{"formula": "Zr2FeSi2", "sg": "C2/m", "case": "(010) surface, 5.8 Å film", "xc": "DFT (PBEsol)", "net magnetic moment μ [μB/atom]": 0.21}
{"formula": "tetragonal MnCo5", "sg": "P4/mmm", "xc": "DFT (PBEsol)", "remark": "doubtful", "lowest zone-center optical phonon frequency (negative if imaginary) [cm-1]": 126.9}
{"formula": "NaTaN2", "sg": "I-42d", "case": "Si substituting for N, 1 in 16", "xc": "DFT (r2SCAN)", "a-axis lattice constant [angstrom]": 5.412, "lattice constant c [angstrom]": 8.920, "average distance from the dopant site to its 2 nearest neighbors [angstrom]": 2.487, "relative change in mean atomic volume [%]": 4.624}
{"formula": "monoclinic Cu2CdGeS3Te", "sg": "Cm", "case": "(010) surface plane, 7.9 Å film", "xc": "hybrid DFT (HSE06)", "computed energy band gap [eV]": 2.42}
{"formula": "trigonal MoAlN2", "sg": "P3m1", "case": "(11-20) surface plane, 4.5 Å film", "xc": "DFT (PBEsol)", "mean density of states in a window of roughly ±0.2 eV centred on EF [states/eV per atom]": 0.293}
{"formula": "trigonal YAuIn", "sg": "P31m", "xc": "MS-B86bl", "mean density of states in a window of roughly ±0.4 eV centred on EF [states/eV per atom]": 0.415}
{"formula": "Cd4HgZn3Se8", "sg": "Cm", "case": "neutral Cd vacancy (site 4 of 4), 32-atom cell, from the pure elements", "xc": "DFT (PBEsol)", "ΔEf [eV]": 2.87}
{"formula": "PbPdO2", "sg": "Imma", "xc": "DFT-LDA", "mean density of states in a window of roughly ±0.4 eV centred on EF [states/eV per atom]": 0.136}
{"formula": "Pd3Ni5", "sg": "Cmmm", "xc": "MACE-MPA-0 (machine-learned potential)", "Voigt–Reuss–Hill shear modulus [GPa]": 76.79, "Young's modulus (Voigt–Reuss–Hill average) [GPa]": 202.3, "largest normal-mode wavenumber at the simulation cell's Brillouin-zone center [cm-1]": 235.6, "Voigt-Reuss-Hill Poisson ratio ν_VRH": 0.317, "longitudinal sound velocity vl (polycrystalline) [km s⁻¹]": 5.353, "polycrystalline shear wave velocity [km s⁻¹]": 2.770}
{"formula": "orthorhombic PrPdGa", "sg": "Pnma", "xc": "HISS", "computed energy band gap [eV]": 0.00}
{"formula": "orthorhombic NbS2", "sg": "Cmcm", "xc": "PBEsol+DMFT", "largest local d moment surviving at long times in the paramagnet [μ_B]": 0.249, "maximum instantaneous local moment of a d shell [μ_B]": 1.691, "ratio of the quasiparticle effective mass to the band mass": 1.170}
{"formula": "tetragonal Ti2GeO6", "sg": "P42/mnm", "case": "(001) surface plane, 13.2 Å film", "xc": "TASK", "ionization potential [eV]": 5.98}
{"formula": "monoclinic Ti2VSe6", "sg": "C2/m", "xc": "mBEEF", "net magnetic moment μ [μB/atom]": 0.16}
{"formula": "tetragonal Co2AuSe4", "sg": "I41/amd", "case": "substitutional Te on the Se site (Te_Se), 1 in 16", "xc": "DFT (PBEsol)", "a-axis lattice constant [angstrom]": 7.168, "lattice constant c [angstrom]": 10.13, "average distance from the dopant site to its 4 nearest neighbors [angstrom]": 2.517, "relative change in mean atomic volume [%]": 1.385}
{"formula": "Ru2NiAl3", "sg": "P4/mmm", "case": "(101) surface, 8.4 Å film", "xc": "SG4", "WF [eV]": 3.93}
{"formula": "YTlGeBr6", "case": "(11-20)-oriented film, about 14 Å thick (on the ordered crystal's own axes), with I for the outermost Br", "xc": "hybrid DFT (HSE06)", "computed energy band gap [eV]": 3.86}